First-principles data

With r2SCAN+rVV10+SOC, we obtain for an In dopant on a Sn site (site 2 of 2) in rhombohedral ordered Sn0.2Ge0.2Si0.6 (R3m) (1 in 6) (remark: doubtful: it includes the strain energy of another functional's geometry) a substitution energy E_sub of 0.40 eV.

Calculations on a Sb dopant on a Se site in trigonal Mg2 S3 Se1 Zn2 (P3m1) (under +1.6% of biaxial strain in the (0001) plane (on the ordered crystal's own axes), 1 in 4) with PBEsol yield a substitution energy E_sub of 2.40 eV.

Calculations on an O dopant on a Cl site (site 2 of 4) in triclinic Cl8 I3 Sb1 (P-1) (1 in 24) with PBE+D3 (remark: doubtful: it includes the strain energy of another functional's geometry) yield a substitution energy E_sub of 1.24 eV.

Calculations on Ge substituting for Si in CaSnSiO5 (C2/c) (1 in 4) with PBEsol yield a substitution energy E_sub of 3.47 eV.

With PBEsol, we obtain for Al substituting for Cd in CdHgSeTe (R3m) (1 in 7) a substitution energy E_sub of 0.34 eV.

With PBE, we obtain for a Zn dopant on a Ni site (site 2 of 2) in orthorhombic Co1 Ni4 Si10 (Immm) (1 in 8) a substitution energy E_sub of 3.05 eV.

With PBE+D3(BJ), we obtain for Mg substituting for Al (site 5 of 6) in Al6PAs5 (Pm) (1 in 12) (remark: doubtful: it includes the strain energy of another functional's geometry) a substitution energy E_sub of 0.89 eV.

Calculations on an As dopant on a P site (site 2 of 3) in monoclinic Al2 In2 P3 Sb1 (Pm) (1 in 12) with PBEsol yield a substitution energy E_sub of 0.10 eV.

With r2SCAN, we obtain for Li substituting for Ni in Pt3NiAl4 (R3) (1 in 4) a substitution energy E_sub of 0.07 eV.

With MACE-MPA-0 (machine-learned potential), we obtain for Sn substituting for Bi in a sheet of BiSbSTe2 (1 in 4) a substitution energy E_sub of 0.06 eV.

Calculations on an In dopant on a Ge site (4-fold site) in cubic spinel Ge3N4 (1 in 12) with PBE (remark: doubtful: it includes the strain energy of another functional's geometry) yield a substitution energy E_sub of 1.91 eV.

With SevenNet-0 (machine-learned potential), we obtain for an In dopant on a Mg site (4-fold site) in hexagonal Hf3 Mg2 O8 (P63mc) (1 in 4) a substitution energy E_sub of 3.62 eV.

With PBE, we obtain for a P dopant on a S site (4-fold site) in tetragonal Na1 S2 (I-42d) (1 in 16) a substitution energy E_sub of 1.63 eV.

Calculations on a Hf dopant on a Ca site in tetragonal Ca1 N2 (I4/mmm) (1 in 8) with PET-OMAD-S (machine-learned potential) yield a substitution energy E_sub of -0.24 eV.

Calculations on a Si dopant on a Ga site (site 1 of 2) in monoclinic ordered Ga0.25Al0.75N (Cm) (1 in 4) with PET-OMat-S (machine-learned potential) yield a substitution energy E_sub of -0.63 eV.

Calculations on Bi substituting for Si (next to 3 Ge, 2 Si and 5 W) in W3GeSi5 (Fmm2) (1 in 15) with PW91 (remark: doubtful: it includes the strain energy of another functional's geometry) yield a substitution energy E_sub of 4.18 eV.

With optB88-vdW, we obtain for an As dopant on a Si site (site 2 of 2) in monoclinic Ge6 Si1 (Cm) (1 in 6) (remark: doubtful: it includes the strain energy of another functional's geometry) a substitution energy E_sub of 0.14 eV.

With PBEsol, we obtain for an Al dopant on a Ge site in tetragonal ordered RuGe0.5Si0.5 (P4/mmm) (1 in 8) a substitution energy E_sub of -1.18 eV.

Calculations on Sn substituting for Ga (site 3 of 3) in Ga3AlAs3Sb (P3m1) (1 in 12) with PET-OMAD-S (machine-learned potential) yield a substitution energy E_sub of 0.69 eV.

With PET-OMAD-S (machine-learned potential), we obtain for S substituting for Se in 1T-PtSe2 (P-3m1) (1 in 18) (remark: doubtful: it includes the strain energy of another functional's geometry) a substitution energy E_sub of 0.02 eV.

With r2SCAN, we obtain for an In dopant on a Ge site (site 1 of 3) in triclinic Ge1 Pd1 Pt1 (P1) (1 in 9) a substitution energy E_sub of 0.11 eV.

With LDA, we obtain for I substituting for S (site 1 of 2) in Sn3S2Se4 (Cm) (1 in 6) (remark: doubtful: it includes the strain energy of another functional's geometry) a substitution energy E_sub of -0.01 eV.

Calculations on Sn substituting for In (site 2 of 2) in In2GaAlN4 (I-4) (1 in 8) with SevenNet-0+D3(BJ) (machine-learned potential) yield a substitution energy E_sub of -0.18 eV.

Calculations on an Al dopant on a Ge site in trigonal Ge2 Te5 Y2 (P-3m1) (1 in 8) with r2SCAN (remark: doubtful: it includes the strain energy of another functional's geometry) yield a substitution energy E_sub of -0.16 eV.